First-principles data

Task: estimate the transition-state theory on HSE06-D3(BJ)//r2SCAN+rVV10 result for WCl5 adsorbed on a full inhibitor layer of (dimethylamino)trimethylsilane (bound by SiMe3(NMe2) + H* → SiC3H9* + C2H7N; 2.8 per nm²), less one molecule per cell, on amorphous SiO2 with 4.1 OH per nm² (1.45 nm² cell) (remark: not checked against measurements; one patch of a glass that a learned potential made; the slab has a lower form; with estimated vibrations).
Answer: activation energy of non-dissociative desorption at 400 °C (Arrhenius) 0.91 eV, lg(k$_{des}$/s⁻¹), molecular desorption, T = 250 °C 8.5, lg(k$_{des}$/s⁻¹), molecular desorption, T = 400 °C 10.5 and lg(k$_{des}$/s⁻¹), molecular desorption, T = 550 °C 11.7

Task: estimate the transition-state theory on r2SCAN+rVV10 result for isopropanol adsorbed on amorphous Al2O3 with 7.2 OH per nm² (1.11 nm² cell) (remark: not checked against measurements; one patch of a glass that a learned potential made; the slab has a lower form).
Answer: activation energy of non-dissociative desorption at 250 °C (Arrhenius) 1.11 eV, log10(A$_{des}$ / s⁻¹) for molecular desorption at 250 °C 17.2, lg(k$_{des}$/s⁻¹), molecular desorption, T = 150 °C 3.9, lg(k$_{des}$/s⁻¹), molecular desorption, T = 250 °C 6.5, lg(k$_{des}$/s⁻¹), molecular desorption, T = 350 °C 8.2 and lg(k$_{des}$/s⁻¹), molecular desorption, T = 450 °C 9.4